Calculated properties

hydroxylated α-Al2O3(0001), with 15.3 bridging OH per nm², surface O atom (bonded to 2 Al, and to Hf of the adsorbate; 0.1 Å below the adsorbate-free surface's top heavy atom; one of 2 alike) beside the adsorbed product of the step O-H* + O-HfCl3* → (O)2HfCl2* + HCl (earlier: HfCl4 binds at O-H and loses Cl as HCl), coverage 0.73 per nm² by r2SCAN+rVV10 (remark: the product may have lower forms) -> shortest bond length O-Al 1.83 Å, longest bond length O-Al 1.89 Å, bond length O-Hf (to the adsorbate) 1.92 Å